Crystal; System; Method; Remark; Shift of the vacuum level from the unmodified surface (against the potential deep in the slab) [eV]
otherwise clean, siloxane-terminated (0001) surface of α-quartz SiO2 at an adsorbed HBr coverage of 0.7 nm⁻²; 1.44 nm² cell; RPBE//r2SCAN+rVV10; a rebuilt layer, which a real surface needn't reach; -0.15
(100)-(2×1) Si0.5Ge0.5 with a single Cl on each dimer atom, after trading 6.5 Cl per nm² for F; 1.23 nm² cell; r2SCAN+rVV10; "a rebuilt layer, which a real surface needn't reach; one random arrangement of the alloy; this method missed its lab check on level shifts"; -0.48
rearranged form of bare β-Si3N4(0001), after replacing 2 N by 3 O at 2.0 places per nm²; 1.50 nm² cell; HSE06//r2SCAN+rVV10; a rebuilt layer, which a real surface needn't reach; 0.34
(111)-oriented bixbyite-phase In2O3 with HCl adsorbed on its previously bare surface at an areal density of 3.4 nm⁻²; 1.78 nm² cell; RPBE//r2SCAN+rVV10; -; 0.58
initially bare α-Al2O3(0001), after replacing 10.2 O per nm² by 2 F each; 1.37 nm² cell; rev-vdW-DF2//r2SCAN+rVV10; a rebuilt layer, which a real surface needn't reach; 2.74
initially bare GaAs(110), after adsorbing 2.2 HF per nm²; 1.35 nm² cell; rev-vdW-DF2//r2SCAN+rVV10; r2SCAN+rVV10 missed its lab check on level shifts; 0.60
HCl-covered MgO(100) (5.7 HCl/nm², initially bare); 1.41 nm² cell; rev-vdW-DF2//r2SCAN+rVV10; a rebuilt layer, which a real surface needn't reach; 2.41
OH-covered anatase TiO2(001) with 4.7 nm⁻² on-top OH, after one-for-one Cl-for-OH exchange of 4.7 OH nm⁻²; 1.28 nm² cell; RPBE//r2SCAN+rVV10; -; 0.80
hydroxyl-terminated monoclinic-phase ZrO2(-111) carrying 4.5 bridging OH groups per nm², after 4.5 OH groups per nm² were each replaced by one F; 1.33 nm² cell; RPBE//r2SCAN+rVV10; -; 0.82
Si(110), with one H on each top Si atom, after adsorbing 2.4 HCl per nm²; 1.25 nm² cell; RPBE//r2SCAN+rVV10; "a rebuilt layer, which a real surface needn't reach; r2SCAN+rVV10 missed its lab check on level shifts"; 0.33
HBr/wz-ZnO(10-10) adsorption system (6.0 molecules nm⁻², initially bare surface); 1.34 nm² cell; r2SCAN+rVV10; a rebuilt layer, which a real surface needn't reach; 1.51
AlN(10-10), with one F on each top Al and one H on each top N, after adsorbing 6.5 HF per nm²; 0.93 nm² cell; r2SCAN+rVV10; a rebuilt layer, which a real surface needn't reach; -0.73
a-InGaZnO4 with surface OH (rearranged structure) after OH → Cl exchange at 5.2 sites/nm²; 1.16 nm² cell; HSE06//r2SCAN+rVV10; "a rebuilt layer, which a real surface needn't reach; one patch of a glass that a learned potential made"; 1.04
4H-SiC(0001), with one H on each top Si atom, after adsorbing 1.0 HF per nm²; 0.98 nm² cell; RPBE//r2SCAN+rVV10; "a rebuilt layer, which a real surface needn't reach; on the hexagonally stacked one of this polytype's two terraces; r2SCAN+rVV10 missed its lab check on level shifts"; 0.09
GaN(0001) having three Ga–NH2 and one Ga–NH3 per four top-layer Ga atoms, with 2.9 Ga–NH2 per nm² then converted to Ga–F; 1.05 nm² cell; r2SCAN+rVV10; the polar slab has an unscreened field; 0.47
initially clean Ge(100)-p(2×2) with buckled dimers after adsorption of 12.5 O atoms per nm²; 1.28 nm² cell; HSE06//r2SCAN+rVV10; "a rebuilt layer, which a real surface needn't reach; r2SCAN+rVV10 missed its lab check on level shifts"; 0.23
restructured clean m-HfO2(001) after adsorption of 11.4 HBr molecules per nm²; 1.05 nm² cell; r2SCAN+rVV10; a rebuilt layer, which a real surface needn't reach; 0.59
1L-MoS2 after S → F exchange of 8.6 S per nm²; 1.40 nm² cell; r2SCAN+rVV10; a rebuilt layer, which a real surface needn't reach; -0.27
hydroxylated β-Ga2O3(010) surface (initially 5.8 terminal OH nm⁻² and 5.8 bridging OH nm⁻²) at an adsorbed HCl coverage of 5.8 nm⁻²; 1.37 nm² cell; r2SCAN+rVV10; a rebuilt layer, which a real surface needn't reach; 0.29
reorganized amorphous Ta2O5 surface with OH termination after HF adsorption to a coverage of 0.8 nm⁻²; 1.27 nm² cell; HSE06//r2SCAN+rVV10; one patch of a glass that a learned potential made; 0.37
hydroxylated bixbyite Y2O3 (111) slab, 3.1 bridging OH per nm², 0.5 OH per nm² replaced by Cl; 1.94 nm² cell; RPBE//r2SCAN+rVV10; -; 0.33